PBE run on Ca₅Ir₂N₆ (space group I4/mmm) finished: net magnetic moment μ = 0.00 μB per atom